Calculated properties

Compound & Symmetry & Case & Functional & Formation energy from the elements [eV atom⁻¹] \\
\hline
BiRuTcO6 & P-31c & - & DFT-r2SCAN & -1.4 \\
TiIr$_{2}$O$_{7}$ & C2/m & - & r2SCAN+rVV10 & -1.5 \\
In$_{2}$MoO$_{5}$ & C2/c & - & DFT-HSE06 & -1.6 \\
Sr2MgAlN3 & P-1 & - & DFT-r2SCAN & -1.0 \\
Y7B10 & Immm & no spin & DFT-r2SCAN & -0.5 \\
Hf$_{3}$WN$_{6}$ & P2$_{1}$/c & spin-restricted & DFT-r2SCAN & -1.3 \\
LaPdSb & P6$_{3}$mc & - & DFT-r2SCAN & -1.3 \\
Ho$_{2}$ScGe$_{2}$ & P4/mbm & - & DFT-r2SCAN & -0.9 \\
Cu$_{3}$ZrO$_{5}$ & P$\bar{1}$ & - & DFT-r2SCAN & -1.7 \\
Sr2NiGa5Si & Cmcm & - & DFT-r2SCAN & -0.5 \\
CdGa$_{4}$O$_{4}$ & P2$_{1}$/c & - & DFT-r2SCAN & -1.5 \\
Th$_{6}$P$_{5}$ & C2/m & spin-restricted & DFT-HSE06 & -1.6 \\
Li$_{3}$MnAl$_{3}$O$_{7}$ & R$\bar{3}$m & - & r2SCAN+U & -2.8 \\
Si2BAs & Pna21 & - & DFT-r2SCAN & -0.1 \\
AuSbS$_{3}$ & P2$_{1}$/m & - & r2SCAN+rVV10 & -0.1 \\
SmPtGeBr7 & C2/m & - & r2SCAN+rVV10 & -1.2 \\
Ti2TcO6 & Pnnm & - & DFT-r2SCAN & -2.8 \\
Ba$_{3}$Mg$_{4}$Hg$_{2}$Bi$_{6}$ & C2/m & - & DFT-r2SCAN & -0.7 \\
zinc thiogallate & P$\bar{4}$2m & - & DFT-PBEsol & -0.7 \\
Bi$_{2}$GeS$_{5}$ & P2$_{1}$/c & - & r2SCAN+rVV10 & -0.4 \\
SbSiTe₄ & P1̄, #2 & - & r2SCAN+rVV10 & -0.1 \\
BaMn$_{3}$S$_{4}$ & I$\bar{4}$2d & - & DFT-r2SCAN & -1.4 \\
ScGaSiO5 & P-1 & - & DFT-r2SCAN & -3.0 \\
BaOs$_{2}$O$_{6}$ & P$\bar{3}$1m & - & DFT-r2SCAN & -1.7 \\